Formula & Case & Method & Remark & NQCC C_Q for ¹⁷O [MHz] \\
\hline
InGaZnO$_{4}$ (amorphous) & O atom (bonded to 2 In and 1 Ga; 3.43 Å from the defect) at an O vacancy (charge +2; the missing O was bonded to 3 In and 1 Ga; nearest metals In at 2.2 Å, Ga at 2.2 Å, In at 2.4 Å, In at 2.9 Å and Zn at 3.5 Å) & HSE06 on r2SCAN geometries & such values missed their lab check; a learned potential made the glass & 4.41 \\